Formula  Space group  System  Functional  Remark  Result
dissociative electron ionisation of an isolated MoF5(NiPr2) molecule giving neutral MoF4(NiPr2), F⁺ and 2 outgoing electrons  -  -  PBE0-D3(BJ)//ωB97X-D3(BJ)  not checked against measurements  thermochemical threshold energy at 0 K 20.65 eV
reaction Ir(MeCp)* + H* → Ir* + MeCpH* on Ir(100)  -  MeCpH: 1-methylcyclopentadiene  rev-vdW-DF2  this method puts whole depositions too far uphill  reaction energy (each species adsorbed separately) 0.66 eV
3C-silicon carbide  F-43m, #216  Co_{Si}, 3C polytype, charge -1, spin 2, about D2d symmetry, nucleus: C with 4 Si at 1.88 to 1.90 Å, 4.76 Å from the atom with the most spin, mean of 4 alike  DD-PBE0 on HSE06 geometries  -  isotropic ¹³C hyperfine coupling a 3.12 MHz; axial ¹³C hyperfine coupling b (A∥ = a + 2b) 0.64 MHz; net spin on the atom (in its Voronoi cell) 0.020 electrons
amorphous In-Ga-Zn-O (In:Ga:Zn = 2:1:3)  -  O atom (neighbours Zn at 1.94 Å (which has 4 O), Ga at 2.01 Å (5 O), Zn at 2.12 Å (4 O), In at 2.33 Å (6 O); 3.14 Å from the defect) at an O vacancy (charge +2; the missing O was bonded to 2 Ga and 2 Zn; nearest metals Ga at 1.9 Å, Zn at 2.4 Å, Ga at 2.4 Å, Zn at 2.5 Å and Zn at 3.6 Å), 1 eV broadening, energies calibrated against the measured ZnO peak  r2SCAN with a full core hole  such values missed their lab check; a learned potential made the glass; includes a lasting rearrangement of the glass  onset of the O K-edge absorption (where the cross-section reaches 0.25 Mb) 531.84 eV; centroid of the O K-edge absorption (over 528 to 548 eV) 538.30 eV; peak energy of the O K-edge absorption (1st of 3 peaks) 533.5 eV; peak energy of the O K-edge absorption (2nd of 3 peaks) 536.0 eV; peak energy of the O K-edge absorption (3rd of 3 peaks) 544.2 eV
C (carbon)  Fd-3m, #227  V_{C}–O_{C}, N↑ − N↓ equivalent to 2 μB at q = 0 and 3 μB at q = -1  HISS  the spin is unsure; this method missed its lab check  transition level above valence band (0/-1) 3.24 eV; transition level below conduction band (0/-1) 2.78 eV
amorphous InGaZnO4  -  Ga atom (bonded to 4 O; 3.29 Å from the defect) at an O vacancy with one H 2.2 Å away (charge -1; as H on metal; the missing O was bonded to 1 In, 1 Ga and 1 Zn; the metals nearest to the vacant site are In at 1.6 Å, Ga at 1.7 Å, Zn at 2.5 Å, Zn at 2.7 Å and Ga at 3.7 Å)  r²SCAN  such values missed their lab check; a learned potential made the glass; metals trap two of the electrons, and in HSE06 such forms are almost never as stable as charge +1  quadrupole coupling C_Q of ⁷¹Ga 9.0 MHz; field-gradient asymmetry η 0.16
Ta on the Si site at the Σ5 (310)[001] symmetric tilt GB in CaF₂-type CoSi2  -  areal solute density 1.12 atoms/nm²  r2SCAN + Landauer transport  this method missed its lab check on pure metals' clean boundaries; a lower structure may exist; may not be converged  specific resistance added to the clean boundary's 0.13 fΩ m²; specific resistance 2.48 fΩ m²; mean electron reflection probability 66.4 %; Landauer conductance per area 0.2673 ×10¹⁵ S/m²
TiN  Fm-3m  ordered alloy with W on 1 of 8 Ti sites, neutral Ti7WN8 cell of symmetry Fm-3m, in tension along [100], other stresses relaxed  GGA-PBEsol  not checked against measurements; earlier instabilities weren't tested; the pure host has one before its peak; too small to tell from the k-mesh's error  change in the ideal tensile strength from the pure host's -0.8 %
MgZnO2(Pmc21):Sb_Mg 12.5%, 2.6×10²¹ cm⁻³  -  ordered alloy, periodic array of neutral dopants, at the undoped r2SCAN lattice, a competing form, site symmetry m  r²SCAN  not checked against measurements  energy relative to the preferred form with site symmetry m 0.09 eV; mean nearest-neighbor distance of Sb 2.226 Å; shortest nearest-neighbor distance of Sb 2.048 Å; longest nearest-neighbor distance of Sb 2.702 Å; displacement of Sb from the lattice site 0.23 Å
BiSbTe3  P2/m, #10  Cr_{Sb}, atomically ordered alloy, growth limit most favourable to defect formation, chromium and antimony chemical potentials of -0.96 and -0.14 eV, respectively, measured from the elements  r2SCAN+rVV10 with HSE06 band edges  an unsure finite-size correction; not checked against measurements  formation energy with Fermi level at valence band top (charge 0) 0.42 eV; formation energy with Fermi level at valence band top (charge -1) 1.00 eV; formation energy with Fermi level in mid gap 0.42 eV
MgO (magnesium oxide)  Fm-3m, #225  V_{O}–B_{Mg}, charge +1, Cs symmetry, local vibrational mode: the highest of 2, an asymmetric O-B-O stretch  PBEsol at r2SCAN's lattice  its lab check passed, but had no case like this  harmonic wavenumber 1015 cm-1
thermal ALD of Rh on Rh(100) from Rh(acac)(CO)2, then HCOOH  -  doses: 10 Pa for 2 s then 100 Pa for 10 s, with 5 s purges, acac: acetylacetonate  a mean-field microkinetic model on rev-vdW-DF2 (worse than guessing on published processes)  this model missed its lab check; the model has no sink for the precursor's carbon, so any that stays limits growth; saturation is unsure, as dense layers rebuild the surface; self-limited growth, with solid C favoured  net Rh growth per cycle (300 °C) 0.28 atoms/nm²
bare wurtzite ZnO(10-10)  -  band of the antisymmetric Zn-O stretch of O bonded to Mo and three Zn (mixed with the antisymmetric Mo-O stretch of O bonded to Mo and three Zn; the higher in wavenumber of 2 such; one mode per cell) at the reacting site after the step MoO2Cl2 → MoO2Cl* + Cl*, 1.3 nm² cell  r2SCAN+rVV10  the product may have lower forms; less sure, as it couples to atoms that were held  share of the named motion in the band 54 %
Pt(111), with a quarter layer of O in fcc hollows (2×2)  -  C atom (in C9H15Pt; bonded to H, 2 C and Pt; one of 3 alike) of the adsorbed product of the step Pt(MeCp)Me3 → C9H15Pt* + H* (Pt(MeCp)Me3 dissociates at a C-H bond of the ring's methyl), coverage 0.94 per nm²  r2SCAN+rVV10  the program warned about the relaxation's electronic state; the product may have lower forms  bond length C-H 1.08 Å; shortest bond length C-C 1.40 Å; longest bond length C-C 1.44 Å; bond length C-Pt 2.33 Å; height above the adsorbate-free surface's top heavy atom 2.0 Å
Ti  P63/mmc  -  PBEsol on rescaled r2SCAN geometries  not checked against measurements  bulk ballistic conductance per area at 300 K (along [1-210]) 0.653 ×10¹⁵ S/m²
initially bare monoclinic HfO2(-111), then modified (O replaced by S: 6.9 per nm²)  -  recoil ejection of HfS from the surface, kick along the outward normal to the group HfS as a whole with ligands that it shared with its neighbours, which has 4 Hf-S and 1 S-Hf bonds to the surface and whose Hf lies 1.21 Å below the highest atom, 1.31 nm² cell at 0 K, one trajectory after a recoil of 16.34 eV, the departing fragment being the kicked atoms with any ligands that hung on them, less any that have broken away  r2SCAN molecular dynamics  -  magnetic moment within the departing fragment's atomic spheres (at 120.43 fs) 0.00 μB; magnetic moment within the departing fragment's atomic spheres (at 147.43 fs) 0.06 μB; magnetic moment within the departing fragment's atomic spheres (at 183.43 fs) 0.01 μB; magnetic moment within the departing fragment's atomic spheres (at 234.12 fs) 0.24 μB; magnetic moment within the departing fragment's atomic spheres (at 297.11 fs) 0.17 μB; magnetic moment within the departing fragment's atomic spheres (at 360.11 fs) 0.30 μB